Simulation summary

## CrMo5Zr2N8 in P2/m, at 9 gigapascals
MACE-MPA-0 (machine-learned potential) results
volume: 10.2 Å³/atom